DFT results

SiOCH model surface of methylated a-SiO2 (2.8 Si-CH3/nm², 1.4 OH/nm²), reaction Ru(tmm)(CO)3 → Ru(tmm)(CO)2* + CO (Ru(tmm)(CO)3 = tricarbonyl(trimethylenemethane)ruthenium) at a full inhibitor layer of HCOOH (bound by HCOOH + OH* → CHO2* + H2O; 1.4 per nm²), 1.45 nm² cell, gas at 10 Pa; transition-state theory on r²SCAN+rVV10 (remark: not checked against measurements; an unconfirmed saddle; one patch of a glass that a learned potential made; the slab may have a lower form; with estimated vibrations); base-10 logarithm of the per-site net rate in s⁻¹ at 150 °C, assuming no competing reactions -16.3; base-10 logarithm of the per-site net rate in s⁻¹ at 250 °C, assuming no competing reactions -13.3; base-10 logarithm of the per-site net rate in s⁻¹ at 350 °C, assuming no competing reactions -11.3
bare Cu(111), reaction AlEt3 → AlEt2* + Et* (AlEt3 = triethylaluminium), 0.88 nm² cell, gas at 10 Pa; transition-state theory on r²SCAN+rVV10 (remark: this method missed its lab check on sticking probabilities; crowded by its periodic images; the product can fall back, so it assumes a further step that takes 1 s); base-10 logarithm of the per-site net rate in s⁻¹ at 150 °C, assuming no competing reactions 0.6; base-10 logarithm of the per-site net rate in s⁻¹ at 250 °C, assuming no competing reactions 0.1; base-10 logarithm of the per-site net rate in s⁻¹ at 350 °C, assuming no competing reactions -2.0; base-10 logarithm of the per-site net rate in s⁻¹ at 450 °C, assuming no competing reactions -3.5
amorphous TiO2 surface bearing 4.1 OH groups per nm², reaction O-H* + HfCl4 → O-HfCl3* + HCl at a full inhibitor layer of aniline (bound by aniline + OH* → C6H6N* + H2O; 2.7 per nm²), 1.46 nm² cell, gas at 10 Pa; transition-state theory on rev-vdW-DF2//r²SCAN+rVV10 (remark: not checked against measurements; from a constrained structure, not a true saddle; one patch of a glass that a learned potential made; with estimated vibrations); base-10 logarithm of the per-site net rate in s⁻¹ at 350 °C, assuming no competing reactions 4.1
clean W(110), reaction HfCp(NMe2)3 → C11H22HfN3* + H* (by C-H scission; HfCp(NMe2)3 = (cyclopentadienyl)tris(dimethylamido)hafnium) at a full inhibitor layer of hexafluoroacetylacetone (enol) (bound by Hhfac → C5HO2F6* + ½ H2; 2.0 per nm²), less one molecule per cell,, 1.48 nm² cell, gas at 10 Pa; transition-state theory on rev-vdW-DF2//r²SCAN+rVV10 (remark: not checked against measurements; an unconfirmed saddle; assumes that the H is carried off; with estimated vibrations); base-10 logarithm of the per-site net rate in s⁻¹ at 150 °C, assuming no competing reactions 0.1; base-10 logarithm of the per-site net rate in s⁻¹ at 250 °C, assuming no competing reactions 2.6; base-10 logarithm of the per-site net rate in s⁻¹ at 350 °C, assuming no competing reactions 3.5
amorphous Al2O3 surface bearing 7.2 OH groups per nm², reaction O-H* + AlMe3 → O-AlMe2* + CH4 (AlMe3 = trimethylaluminium) at a full inhibitor layer of aniline (bound by aniline + OH* → C6H6N* + H2O; 4.5 per nm²), 1.11 nm² cell, gas at 10 Pa; transition-state theory on r²SCAN+rVV10 (remark: not checked against measurements; one patch of a glass that a learned potential made; the slab has a lower form; with estimated vibrations); base-10 logarithm of the per-site net rate in s⁻¹ at 150 °C, assuming no competing reactions -10.4; base-10 logarithm of the per-site net rate in s⁻¹ at 250 °C, assuming no competing reactions -9.1; base-10 logarithm of the per-site net rate in s⁻¹ at 350 °C, assuming no competing reactions -8.2
bare TiN(100), reaction Mo(C6H6)2 → C12H11Mo* + H* (by C-H scission, on the surface's metal atoms) at a full inhibitor layer of aniline (bound by aniline → C6H6N* + ½ H2; 4.5 per nm²), 1.78 nm² cell, gas at 10 Pa; transition-state theory on optB88-vdW//r²SCAN+rVV10 (remark: not checked against measurements; a spectator ligand has slipped on or left its metal; a structure isn't fully relaxed; assumes that the H is carried off; other bonds change too; with estimated vibrations); base-10 logarithm of the per-site net rate in s⁻¹ at 150 °C, assuming no competing reactions -41.3; base-10 logarithm of the per-site net rate in s⁻¹ at 250 °C, assuming no competing reactions -33.4; base-10 logarithm of the per-site net rate in s⁻¹ at 350 °C, assuming no competing reactions -28.0
amorphous HfO2 with 6.7 OH per nm², reaction O-H* + HfCp(OMe)3 → O-Hf(C5H5)(OMe)2* + MeOH (HfCp(OMe)3 = (cyclopentadienyl)trimethoxohafnium) at a full inhibitor layer of bis(dimethylamino)dimethylsilane (bound by SiMe2(NMe2)2 + H* → SiC4H12N* + C2H7N; 1.7 per nm²), less one molecule per cell,, 1.19 nm² cell, gas at 10 Pa; transition-state theory on optB88-vdW//r²SCAN+rVV10 (remark: not checked against measurements; one patch of a glass that a learned potential made; with estimated vibrations); base-10 logarithm of the per-site net rate in s⁻¹ at 150 °C, assuming no competing reactions 4.1; base-10 logarithm of the per-site net rate in s⁻¹ at 250 °C, assuming no competing reactions 4.1; base-10 logarithm of the per-site net rate in s⁻¹ at 350 °C, assuming no competing reactions 4.0
bare Ru(0001), reaction Ru(EtCp)2 → C14H17Ru* + H* (by C-H scission; Ru(EtCp)2 = bis(ethylcyclopentadienyl)ruthenium) at a full inhibitor layer of butanal (bound by butanal → C4H7O* + ½ H2; 3.8 per nm²), less one molecule per cell,, 1.57 nm² cell, gas at 10 Pa; transition-state theory on rev-vdW-DF2//r²SCAN+rVV10 (remark: not checked against measurements; assumes that the H is carried off; the inhibitors move aside, over an unknown barrier; with estimated vibrations); base-10 logarithm of the per-site net rate in s⁻¹ at 150 °C, assuming no competing reactions 4.1; base-10 logarithm of the per-site net rate in s⁻¹ at 250 °C, assuming no competing reactions 3.6; base-10 logarithm of the per-site net rate in s⁻¹ at 350 °C, assuming no competing reactions 2.9
clean Mo(110), reaction MoO2Cl2 → MoOCl2* + O* at a full inhibitor layer of 1-hexyne (bound by BuCCH → C6H9* + ½ H2; 5.9 per nm²), less one molecule per cell,, 1.54 nm² cell, gas at 10 Pa; transition-state theory on r²SCAN+rVV10 (remark: not checked against measurements; from a constrained structure, not a true saddle; other bonds change too; the top may be a constrained point on the way into the layer; with estimated vibrations); base-10 logarithm of the per-site net rate in s⁻¹ at 250 °C, assuming no competing reactions 1.5; base-10 logarithm of the per-site net rate in s⁻¹ at 400 °C, assuming no competing reactions 1.1; base-10 logarithm of the per-site net rate in s⁻¹ at 550 °C, assuming no competing reactions 0.9
amorphous Si3N4 with 4.3 NH2 and 4.3 NH per nm², reaction [C5H7O2]* + MoO2Cl2 → Cl* + [C5H7O2]MoO2Cl at a full inhibitor layer of acetylacetone (enol) (bound by Hacac + NH2* → C5H7O2* + NH3; 3.4 per nm²), 1.16 nm² cell, gas at 10 Pa; transition-state theory on rev-vdW-DF2//r²SCAN+rVV10 (remark: not checked against measurements; a higher saddle may lie on the way; its edge-sharing tetrahedra may be unusually reactive; one patch of a glass that a learned potential made; the slab has a lower form; with estimated vibrations); base-10 logarithm of the per-site net rate in s⁻¹ at 250 °C, assuming no competing reactions -25.9; base-10 logarithm of the per-site net rate in s⁻¹ at 400 °C, assuming no competing reactions -20.2; base-10 logarithm of the per-site net rate in s⁻¹ at 550 °C, assuming no competing reactions -16.5
hydroxylated m-ZrO2(-111), bridging OH coverage 4.5 nm⁻², reaction HfCp2Cl2 → Hf(C5H5)2Cl* + Cl* (HfCp2Cl2 = dichlorobis(cyclopentadienyl)hafnium), 1.33 nm² cell, gas at 10 Pa; transition-state theory on r²SCAN+rVV10 (remark: this method missed its lab check on sticking probabilities; includes a rearrangement of the surface; the product can fall back, so it assumes a further step that takes 1 s); base-10 logarithm of the per-site net rate in s⁻¹ at 150 °C, assuming no competing reactions 3.6; base-10 logarithm of the per-site net rate in s⁻¹ at 250 °C, assuming no competing reactions 2.8; base-10 logarithm of the per-site net rate in s⁻¹ at 350 °C, assuming no competing reactions 0.4; base-10 logarithm of the per-site net rate in s⁻¹ at 450 °C, assuming no competing reactions -1.7
amorphous Ta2O5 with 4.7 OH per nm², reaction O-[C3H9Si]* + Ru(EtCp)2 → O-Ru(EtCp)* + [C3H9Si]EtCp (Ru(EtCp)2 = bis(ethylcyclopentadienyl)ruthenium) at a full inhibitor layer of (dimethylamino)trimethylsilane (bound by SiMe3(NMe2) + H* → SiC3H9* + C2H7N; 3.9 per nm²), less one molecule per cell,, 1.27 nm² cell, gas at 10 Pa; transition-state theory on optB88-vdW//r²SCAN+rVV10 (remark: not checked against measurements; a higher saddle may lie on the way; crowded by its periodic images; from a constrained structure, not a true saddle; one patch of a glass that a learned potential made; the slab has a lower form; with estimated vibrations); base-10 logarithm of the per-site net rate in s⁻¹ at 150 °C, assuming no competing reactions -29.3; base-10 logarithm of the per-site net rate in s⁻¹ at 250 °C, assuming no competing reactions -23.3; base-10 logarithm of the per-site net rate in s⁻¹ at 350 °C, assuming no competing reactions -19.7